Calculated properties

LDA predicts that Pb2Zn2TeSe3 (#42) has a computed direct gap Eg,dir of 0.610 eV.
PBEsol predicts that YSc2N3 (#164) (under uniaxial strain of +2% in the [0001] direction) has a lowest q = 0 optical phonon frequency ν_opt (minus sign if imaginary) of 146.0 cm-1.